Simulation summary

[DFT-r2SCAN] NdAuSb (P63/mmc): N(E_F) with SOC = 0.04 per eV per atom
[DFT-HSE06] Sr₆AlMo₃O₁₄ (C2, monoclinic): computed energy gap = 1.27 eV
[r²SCAN+rVV10] barium titanium selenide (Cmc2₁, orthorhombic): 5p orbital population per Ba atom (occupied states) = 6.0, mean energy of the filled barium 5p states measured from the Fermi level = -13.40 eV, 3d orbital population per Ti atom (occupied states) = 2.7, mean energy of the filled titanium 3d states measured from the Fermi level = -2.79 eV, 4p orbital population per Se atom (occupied states) = 4.8, mean energy of the filled selenium 4p states measured from the Fermi level = -2.67 eV
[r²SCAN+U] Li₈Mn₂Fe₂O₁₁ (P1, triclinic): m_e* at 3° from b = 6.7 m_0, electron effective mass along c = 36 m_0
[DFT-r2SCAN] Ti₄Ta₂C₅ (C2/m, monoclinic) (remark: metallic, and in good metals electrons carry most of the heat): B/G ratio = 1.35, v_l = 7.52 km s⁻¹, transverse elastic wave velocity v_t = 4.59 km s⁻¹, average acoustic velocity = 5.07 km s⁻¹, Debye characteristic temperature = 669 K, amorphous limit of the lattice thermal conductivity = 1.8 W/(m K)
[r²SCAN+U] Cs₃UBr₂Cl₆ (C2/m, monoclinic): magnetisation μ_0M = 0.024 T
[DFT-r2SCAN] U₂SiO₈·2H₂O (Fddd, orthorhombic): m_e* (DOS) = 14 m_0, CB effective density of states at 300 K = 1.3e+21 cm^-3, energy distance from the lowest conduction band to the next = 0.00 eV, hole eff. mass = 2.5 m_0, hole DOS effective mass = 2.2 m_0, valence band effective density of states N_v at 300 K = 8.1e+19 cm^-3
[DFT-r2SCAN] MgNi₃Ga₂ (P6₃/mmc, hexagonal): unscreened free-electron (Drude) plasma energy = 5.41 eV, smallest principal Drude plasma energy ħω_p = 4.08 eV, ħω of the lowest plasmon = 15.66 eV, −ε_1/ε_2 at 633 nm = 0.57, solar absorptance α_s (opaque) = 38 %, visible light transmittance of a 10 nm film = 33 %
[DFT-r2SCAN] La₄GaGe₂ (I4̄2d, tetragonal): magnetization M = 0.00 Bohr magnetons per atom
[r²SCAN+rVV10] In₂NbCl₆ (P2₁/c, monoclinic): atomic volume = 26.6 A^3/atom
[DFT-r2SCAN] Ca₅ScAg₆ (Cmmm, orthorhombic): Ca 3d partial density of states at the Fermi level per eV per Ca atom = 0.68, Sc 3d partial density of states at the Fermi level per eV per Sc atom = 1.78, Ag 4d partial density of states at the Fermi level per eV per Ag atom = 0.039
[DFT-r2SCAN] SrTiIr (P4/nmm, tetragonal): unscreened free-electron (Drude) plasma energy = 2.68 eV, smallest principal Drude plasma energy ħω_p = 1.30 eV, ħω of the lowest plasmon = 11.74 eV, solar absorptance α_s (opaque) = 53 %, visible light transmittance of a 10 nm film = 36 %, width of the energy range where the principal components of Re ε differ in sign = 0.00 eV